{"formula": "RbScO2", "sg": "R-3m, No. 166", "xc": "r2SCAN", "max. principal κL (300 K, BTE, r2SCAN) [W/m-K]": 9.80}